{"compound": "In₄Te₇Se₃", "space_group": "Pm", "system": "gap: HSE06, wavelength: 1310, thickness: 500", "method": "r²SCAN+rVV10 with independent particles and HSE06's gap, at 1310 nm", "n at 1310 nm (for ħω < direct E_g)": 3.49, "refractive-index anisotropy Δn at 1310 nm (when below the direct energy gap)": 0.767}